r2SCAN gives Si on C's site near the interface of SiO2 on 4H-SiC(1-100) (0.2 Å into the amorphous SiO2 from interface 2, at a site bonded to 1 O + 3 Si) (remark: one site in one model; the same calculation in HSE06 missed its lab check) an effective correlation energy U (charge -1) of 0.42 eV.